compound, symmetry, system, theory, remark, result
AcBa4AsS4, #87, "neutral vacant S site (VS), S-rich conditions", r²SCAN+rVV10, -, formation energy 4.92 eV
CaMnP2O8, #12, -, r²SCAN+U, -, V/N 11.6 Å^3/atom
Nb6SrO16, #38, -, HSE06, -, "HSE06 Fermi surface complexity factor for electrons 1.7; HSE06 electron effective mass along the lightest direction 0.33 m_0; HSE06 conduction-band effective mass in the heavy-mass direction 2.88 m_0; min[E_CB2(k) − E_CB1(k)] for k near the CBM (HSE06) 0.08 eV; assured electron complexity factor (HSE06) 1.5; assured m*_DOS,e (HSE06) 0.98 m_0"
CoBiO3, #161, -, r²SCAN, -, ΔE_f -1.21 eV per atom
ordered Sc0.5Al0.5N, #166, "neutral vacant N site (VN), N-rich conditions", r²SCAN, -, formation energy 3.98 eV
NaSn6Ge24WTe32(11-20) surface, #160, -, r²SCAN+rVV10, perhaps lowered by a distortion, surface formation energy 0.44 J/m2
La2O2(O2), P-1, -, r²SCAN, -, G-modulus 29 GPa; E-modulus 79 GPa
Ni3CoMg2, #194, -, r²SCAN, -, magnetic moment 0.43 Bohr magnetons per atom